Computed values

Task: estimate the r2SCAN meta-GGA result for InAlO3 (R32).
Answer: mean atomic volume 10.5 Å³/atom

Q: What does r2SCAN meta-GGA give for ordered Zr0.25Ti1.75N (Amm2, orthorhombic)?
A: The mean atomic volume is 12.8 Å³/atom.

Q: What does DFT (PBEsol) give for La8O8STe3 (P4/mmm)?
A: The mean atomic volume is 21.0 Å³/atom.

Q: What does DFT-LDA give for gamma-TiAl?
A: The mean atomic volume is 15.4 Å³/atom.